First-principles data

1. W substituted on the Sc site at the Al3Sc (L1₂) Σ11 (113)[1-10] symmetric tilt boundary, solute concentration per unit boundary area: 0.9 nm⁻²: PBEsol + Landauer transport (remark: the same calculation in r2SCAN missed its lab check on pure metals' clean boundaries; may not be converged) excess specific resistance relative to the clean boundary 0.030 fΩ m², resistance–area product (RA) 1.74 fΩ m², average electron reflection coefficient 50.1 %, ballistic Landauer conductance per unit area 0.2871 ×10¹⁵ S/m²
2. Ta substituting for Ni at the Σ9 (221)[1-10] symmetric tilt grain boundary in CsCl-type NiAl, 4.06 solute atoms per nm²: LAK + Landauer transport (remark: the same calculation in r2SCAN missed its lab check on pure metals' clean boundaries; a lower structure may exist; may not be converged) excess specific resistance relative to the clean boundary 0.050 fΩ m², resistance–area product (RA) 1.23 fΩ m², average electron reflection coefficient 56.6 %, ballistic Landauer conductance per unit area 0.4594 ×10¹⁵ S/m²
3. Ru substituted for Al at the (211) twin boundary of the θ phase CuAl2, solute concentration per unit boundary area: 2.71 nm⁻²: PBEsol + Landauer transport (remark: the same calculation in r2SCAN missed its lab check on pure metals' clean boundaries; may include another fault beside the boundary; may not be converged) excess specific resistance relative to the clean boundary 0.464 fΩ m², resistance–area product (RA) 1.33 fΩ m², average electron reflection coefficient 56.8 %, ballistic Landauer conductance per unit area 0.4268 ×10¹⁵ S/m²
4. bcc W Σ5 (310)[001] symmetrical tilt grain boundary containing Ta, replacing W, 1.26 solute atoms per nm²: LAK + Landauer transport (remark: the same calculation in r2SCAN missed its lab check on pure metals' clean boundaries; may not be converged) excess specific resistance relative to the clean boundary 0.090 fΩ m², resistance–area product (RA) 1.37 fΩ m², average electron reflection coefficient 51.3 %, ballistic Landauer conductance per unit area 0.3730 ×10¹⁵ S/m²
5. Ni at the Σ13 (320)[001] symmetric tilt grain boundary in fcc Cu, substituting for Cu, 1.45 solute atoms per nm²: r2SCAN + Landauer transport (remark: this method missed its lab check on pure metals' clean boundaries; the solute hardly binds there; the solute's site lies off the boundary plane; may not be converged) excess specific resistance relative to the clean boundary 0.023 fΩ m², resistance–area product (RA) 0.140 fΩ m², average electron reflection coefficient 14.0 %, ballistic Landauer conductance per unit area 1.001 ×10¹⁵ S/m²
6. Ag-doped Σ7 (321)[-111] symmetric tilt grain boundary of fcc Ir, replacing Ir, 3.62 solute atoms per nm²: PBEsol + Landauer transport (remark: the same calculation in r2SCAN missed its lab check on pure metals' clean boundaries; the solute changed the boundary's structure; the functionals differ widely on the added resistance; may not be converged) excess specific resistance relative to the clean boundary -0.062 fΩ m², resistance–area product (RA) 0.661 fΩ m², average electron reflection coefficient 57.2 %, ballistic Landauer conductance per unit area 0.8643 ×10¹⁵ S/m²
7. Mg-for-Si substitution at the (011) twin boundary of MnP-structure NiSi, solute concentration per unit boundary area: 3.01 nm⁻²: r2SCAN + Landauer transport (remark: this method missed its lab check on pure metals' clean boundaries; the solute hardly binds there; the solute's site lies off the boundary plane; may not be converged) excess specific resistance relative to the clean boundary 0.56 fΩ m², resistance–area product (RA) 2.39 fΩ m², average electron reflection coefficient 57.4 %, ballistic Landauer conductance per unit area 0.2397 ×10¹⁵ S/m²
8. F-decorated Σ5 (310)[001] symmetric tilt GB in face-centred cubic Al, replacing Al, 0.99 solute atoms per nm²: LAK + Landauer transport (remark: the same calculation in r2SCAN missed its lab check on pure metals' clean boundaries; may not be converged) excess specific resistance relative to the clean boundary 0.076 fΩ m², resistance–area product (RA) 0.427 fΩ m², average electron reflection coefficient 37.6 %, ballistic Landauer conductance per unit area 0.8804 ×10¹⁵ S/m²
9. Ti at the Σ7 (321)[-111] symmetric tilt grain boundary in fcc Rh, substituting for Rh, 1.23 solute atoms per nm²: PBEsol + Landauer transport (remark: the same calculation in r2SCAN missed its lab check on pure metals' clean boundaries; the solute hardly binds there; the solute's site lies off the boundary plane; may not be converged) excess specific resistance relative to the clean boundary 0.032 fΩ m², resistance–area product (RA) 0.539 fΩ m², average electron reflection coefficient 55.3 %, ballistic Landauer conductance per unit area 1.027 ×10¹⁵ S/m²
10. Mg at the Σ3 (110) twist grain boundary in bcc Mo, substituting for Mo, 2.37 solute atoms per nm²: r2SCAN + Landauer transport (remark: this method missed its lab check on pure metals' clean boundaries; the solute hardly binds there; the solute's site lies off the boundary plane; may not be converged) excess specific resistance relative to the clean boundary 0.184 fΩ m², resistance–area product (RA) 0.944 fΩ m², average electron reflection coefficient 52.2 %, ballistic Landauer conductance per unit area 0.5530 ×10¹⁵ S/m²
11. symmetric Σ5 [001] tilt grain boundary on the (210) plane of CsCl-type RuAl containing P in place of Al, solute concentration per unit boundary area: 2.51 nm⁻²: PBEsol + Landauer transport (remark: the same calculation in r2SCAN missed its lab check on pure metals' clean boundaries; may not be converged) excess specific resistance relative to the clean boundary 0.45 fΩ m², resistance–area product (RA) 2.15 fΩ m², average electron reflection coefficient 74.3 %, ballistic Landauer conductance per unit area 0.3450 ×10¹⁵ S/m²
12. Mn at the hcp Ru Σ7(0001) twist boundary, replacing Ru, 0.75 solute atoms per nm²: r2SCAN + Landauer transport (remark: this method missed its lab check on pure metals' clean boundaries; what a magnetic solute adds depends strongly on the functional; may not be converged) excess specific resistance relative to the clean boundary 0.030 fΩ m², resistance–area product (RA) 0.657 fΩ m², average electron reflection coefficient 52.5 %, ballistic Landauer conductance per unit area 0.8000 ×10¹⁵ S/m²